PdCoGe<sub>4</sub> [#166], substitutional Ir on the Co site (Ir<sub>Co</sub>), substituted fraction x = 1/4 by HSE -> energy of substitution -0.9 eV
MoTaN [#129], substitutional Mg on the Mo site (Mg<sub>Mo</sub>), substituted fraction x = 1/8 by MACE-MPA-0 (machine-learned potential) -> energy of substitution 1.2 eV
1T-ZrTe<sub>2</sub>, substitutional K on the Zr site (K<sub>Zr</sub>), substituted fraction x = 1/9 by r²SCAN (remark: doubtful: it includes the strain energy of another functional's geometry) -> energy of substitution 3.4 eV
NbBaP<sub>2</sub>O<sub>8</sub> [#12], substitutional Cl on the O site (Cl<sub>O</sub>) (site 2 of 3), substituted fraction x = 1/24 by GGA-PBEsol -> energy of substitution 3.7 eV